Computed values

interstitial H near the interface of SiO2 on Si(001), 0.6 Å into the amorphous SiO2 from interface 1, bonded to 2 Si at charge +1, bonded to 1 Si at charge -1
functional: HSE06
remark: one site in one model; a metastable level; its rebonding leaves an atom further out short of a bond; its depth differs with its charge; this method missed its lab check
defect level (+1/0) above EV of silicon: 0.92 eV
thermodynamic transition level (+1/0), energy below the conduction band minimum of Si: 0.20 eV
Et − Ev (+1/0), a-SiO2: 4.53 eV
Ec − E(+1/0), amorphous SiO2: 2.94 eV